{"formula": "tetragonal Ba2 Ca1 Pd4 Sb3", "sg": "P-4m2, no. 115", "xc": "r2SCAN+rVV10", "nearest neighbours (Pd–Sb) [Å]": 2.67, "nearest neighbours (Ca–Pd) [Å]": 2.82, "nearest neighbours (Ba–Pd) [Å]": 3.50}